{"compound": "V₃S₂", "space_group": "I4/mmm, no. 139", "system": "free-standing 2D crystal, N = 3 layers", "method": "rev-vdW-DF2", "D(E) averaged from about 0.2 eV below to about 0.2 eV above E_F [states/eV per atom]": 0.643}